crystal	space group	case	method	remark	result
NaLiSe	#129	-	PET-OMAD-S (machine-learned potential)	without LO-TO splitting	highest zone-center phonon frequency 400 cm⁻¹
La₂SeO₅	#39	-	r2SCAN+D3(BJ)	doubtful	hole mass (harmonic mean over directions) 5.641 m_e
Zn₇STe₆	#166	-	r2SCAN	doubtful	density of states within about 0.4 eV of the Fermi level 0.330 states/eV per atom
YTaAs	#139	under biaxial strain of +2.25% in the (001) plane	HSEsol	doubtful: the k-mesh, or the interpolation on it, may be too coarse	density of states within about 0.2 eV of the Fermi level 0.496 states/eV per atom
AgHg₂AlS₄	#121	-	PBEsol	-	formation energy -0.48 eV per atom
BaAl₂ZrO₆	#164	-	TM	-	hole mass (harmonic mean over directions) 1.386 m_e
TaTiSi2	Pmn21	-	r2SCAN	-	density 7.959 g/cm³; mean distance to the nearest neighbour 2.480 Å; lattice constant a 3.691 Å; lattice constant b 6.465 Å; lattice constant c 4.984 Å; mean distance from the Ta site to its 7 nearest neighbours 2.650 Å
Ca₂MnO₃	#71	-	BEEF-vdW	-	formation energy -2.54 eV per atom